Simulation summary

1. Sc2ZnAl in P4/mmm, tetragonal: HSEsol elastic constant C13 69.99 GPa, elastic constant C33 118.7 GPa, elastic constant C44 96.90 GPa, Poisson's ratio (Hill average) 0.227, longitudinal speed of sound in a polycrystal 6.281 km/s, transverse speed of sound in a polycrystal 3.732 km/s
2. V2TiS5Te in P3m1, trigonal: rVV10 elastic constant C13 13.56 GPa, elastic constant C33 49.23 GPa, elastic constant C44 6.44 GPa, largest spin moment on one atom 0.789 μB, Poisson's ratio (Hill average) 0.305